First-principles data

Cu7Rh2 (Fmmm), on the lattice of Rh2Pt7 by HISS => DOS within ~0.2 eV of EF 0.416 states/eV per atom
EuSb2Zn2 (P-3m1) by hybrid DFT (HSE06) => DOS within ~0.2 eV of EF 0.026 states/eV per atom, spin polarization near EF 57.60 %, highest spin moment of any atom 6.717 Bohr magnetons
CGeSi6 (Cmm2) by OFR2 => DOS within ~0.2 eV of EF 0.043 states/eV per atom
CdSe2 (Fm-3m) by hybrid DFT (HSE06) => DOS within ~0.2 eV of EF 0.607 states/eV per atom, mean carrier speed at the Fermi energy 8.591 10⁵ m/s